* Ge1 O8 Si3 [P312], 50% unlike-species pairs, P312 ordering: rigid-ion Morse (force field) energy relative to the P3 ordering -0.058 meV per atom